DFT results

With scalar-relativistic r2SCAN, we obtain for an isolated neutral Sc–Cr atom pair (most stable electronic state found, plus sign indicates excess positive charge on the Cr side) a dipole moment (1.8 Å apart) of -2.29 D and a dipole moment (2 Å apart) of -1.77 D. Calculations on solute Ag atoms in orthorhombic MoN (molybdenum mononitride) (Pnma) (element-rich limits at μi = μi(pure element) or where a vacancy formation energy reaches zero, other compounds neglected) with PBEsol on r2SCAN geometries (remark: not checked against measurements; the perfect host can distort, which makes this less sure; this route is in doubt) yield an equilibrium activation energy of diffusion as an interstitial, from its most stable site (Mo-rich) of 8.70 eV and an equilibrium activation energy of diffusion as an interstitial, from its most stable site (N-rich) of 9.77 eV. Calculations on the reaction Mo(C2H4)I3* → MoI3* + C2H4* on Mo(110) with harmonic transition-state theory on RPBE//rev-vdW-DF2 (remark: the barrier may be far too high, as the path may not begin at the reactant's lowest pose; only an estimate, as no saddle converged) yield a log10 of the forward rate constant in s⁻¹ (200 °C) of 7.8, a log10 of the forward rate constant in s⁻¹ (300 °C) of 8.8 and a log10 of the forward rate constant in s⁻¹ (400 °C) of 9.5. With B2GP-PLYP-D3(BJ)//ωB97X-D3(BJ), we obtain for the gas-phase dissociative ionization e⁻ + Zr(MeCp)Me → ZrMe⁺ + MeCp + 2 e⁻ (remark: not checked against measurements) a thermochemical threshold energy at 0 K of 10.79 eV. With PBEsol, we obtain for a (110) superlattice of rutile TiO2 and HfO2 (3 and 1 cation planes in turn, stress-free, space group Pm, the ideal rutile cell's axes a ≤ b) (remark: not checked against measurements; the rutile cell can't hold a distortion that may lower it) a lattice constant a of 4.681 Å, a lattice constant b of 4.681 Å, a lattice constant c of 3.027 Å, a volume per formula unit of 33.16 Å³ and a largest deviation of a cell angle from 90° of 1.5 degrees. Calculations on an Al atom (in C2H5Al; bonded to 2 C, and to 2 O of the surface) of the adsorbed product of the step O-AlMe2* + H → O-AlMe(CH2)* + H2 (earlier: AlMe3 monomer binds at O-H and loses Me as CH4) on α-cristobalite SiO2(101) with 4.9 single silanols per nm² (coverage 0.61 per nm²) with HSE06 ΔSCF on r2SCAN+rVV10 geometries (remark: its lab check passed, but had no case like this; its calibration, in a metal, may not carry over; the product may have lower forms) yield a core-level Al 2p3/2 binding energy (from the vacuum level of the adsorbate-free surface, calibrated to one measured line) of 79.22 eV. Calculations on fluorine replacing oxygen (F_O) in alpha-quartz germania (in the q = -1 charge state) with r2SCAN (remark: such values missed their lab check) yield an initial-state Ge 2p binding-energy shift from the perfect crystal (one atom 1.4 Å from the defect's centre) of -0.94 eV, an initial-state Ge 2p binding-energy shift from the perfect crystal (one atom 2.1 Å from the defect's centre) of -0.98 eV, an initial-state O 1s binding-energy shift from the perfect crystal (one atom 2.5 Å from the defect's centre) of -1.04 eV, an initial-state O 1s binding-energy shift from the perfect crystal (one atom 2.6 Å from the defect's centre) of -0.98 eV, an initial-state O 1s binding-energy shift from the perfect crystal (one atom 2.8 Å from the defect's centre) of -0.82 eV and an initial-state Ge 2p binding-energy shift from the perfect crystal (one atom 3.0 Å from the defect's centre) of -0.54 eV. Calculations on Al on Ti's site in TiN (Fm-3m) with r2SCAN yield a Bader charge of Al of 2.54 e, a magnetic moment of Al of 0.0 μB, a relaxation volume of -1.9 Å³ and a shortest Al-N distance of 2.04 Å.